First-principles data

| Compound | Theory | Remark | G_ads (harmonic), 10 Pa, 200 °C [eV] | G_ads (harmonic), 10 Pa, 300 °C [eV] | G_ads (harmonic), 10 Pa, 400 °C [eV] |
|---|---|---|---|---|---|
| Rh(CH2CHCH2)3* on Rh(111) | optB88-vdW//rev-vdW-DF2 | the same calculation in rev-vdW-DF2 missed its lab check on binding energies | -0.55 | -0.27 | 0.01 |
| adsorbed CH3CHCHC(CH3)O on Al-terminated Ni2Al3(10-11) | rev-vdW-DF2 | this method missed its lab check on binding energies | -1.72 | -1.41 | -1.12 |
| H2O adsorbed on Al-terminated NiAl(100) | optB88-vdW//rev-vdW-DF2 | the same calculation in rev-vdW-DF2 missed its lab check on binding energies | 0.23 | 0.45 | 0.67 |
| Al/Ru-terminated RuAl(110) with adsorbed Ru(CO)5 | optB88-vdW//rev-vdW-DF2 | the same calculation in rev-vdW-DF2 missed its lab check on binding energies; a pose with a barely broken bond is lower; some starts fell apart, so it may be short-lived | -2.55 | -2.23 | -1.93 |
| Al(C2H5)Cl2* on Al/Cu-terminated θ-CuAl2(101) | rev-vdW-DF2 | this method missed its lab check on binding energies | -0.18 | 0.09 | 0.35 |
| cyclo[CH2CH2CHCHCHCHCHCH] adsorbed on Al/Cu-terminated η2-CuAl(001) (axes b < c < a) | r²SCAN+rVV10//rev-vdW-DF2 | the same calculation in rev-vdW-DF2 missed its lab check on binding energies | -1.39 | -1.10 | -0.81 |
| ZrF4 on Al-terminated ZrAl3(110) with the ZrAl₃-type (D0₂₃) structure | rev-vdW-DF2 | this method missed its lab check on binding energies | -0.81 | -0.53 | -0.26 |